Compound  Space group  Case  Theory  Result
vanadium monoselenide (VSe)  Cmcm  +1.5% [010] uniaxial strain  DFT (PBEsol)  largest single-site spin moment (m_max) 2.018 μB; energy relative to the unstrained structure 0.545 meV atom⁻¹; uniaxial stress σ (positive in tension) 0.807 GPa
hafnium ditelluride (HfTe2)  P6_3/mmc  -  rVV10  V/N 31.8 Å3/atom
Ti2W3O12  Pbcn  -  WC  magnetic moment 0.09 Bohr magnetons per atom
LuSbO4  I41/amd  -  PBEsol+U  V/N 14.2 Å3/atom